Calculated properties

| Compound | Symmetry | System | Method | Remark | Formation energy [eV] |
|---|---|---|---|---|---|
| GaAl2N3 | Cm | neutral Al vacancy (site 4 of 4), 36-atom cell, from the pure elements | LDA | doubtful: it includes the strain energy of another functional's geometry | 10.0 |
| rock-salt titanium nitride | Fm-3m | V_N (q = 0) defect, 32-atom cell, Ti-rich | PET-MAD-S 1.6 (machine-learned potential) | - | -1.4 |
| ordered Ga0.75Al0.25N | P-43m | V_Al (q = 0) defect, 32-atom cell, from the pure elements | GGA-PBEsol | - | 9.3 |
| BiSc2InN4 | P4/mmm | V_N (q = 0) defect (next to 2 In and 4 Sc), 32-atom cell, from the pure elements | SevenNet-0 (machine-learned potential) | - | 2.0 |
| SnSiGeO6 | P1 | V_O (q = 0) defect (site 5 of 6), 27-atom cell, from the pure elements | GGA-PBEsol | - | 4.0 |
| Ga2AlAs3 | P3m1 | As_Al (q = 0) defect, 24-atom cell, from the pure elements | MACE-MPA-0+D3(BJ) (machine-learned potential) | - | 1.9 |
| TaNbC | P3m1 | B_i (q = 0) defect, 27-atom cell, from the pure elements | GGA-PBE | - | -0.3 |
| MgY2Te4 | P-6m2 | Y_Mg (q = 0) defect, 28-atom cell, from the pure elements | GGA-PBE | - | -0.6 |